crystal, system, functional, remark, sphere-integrated magnetic moment on the H2O fragment after 155.8 fs [Bohr magnetons]
"rearranged form of amorphous Al2O3 with OH, then modified (added HF: 5.4 per nm²)", "recoil ejection of H2O from the surface, kick along the outward normal to the group H2O as a whole, which has no covalent bonds to the surface and whose O lies 0.96 Å below the highest atom, 1.11 nm² cell at 0 K, one trajectory after a recoil of 1.136 eV", r2SCAN molecular dynamics, "may be off, as the trajectory didn't conserve energy well; a learned potential made the glass", 0.00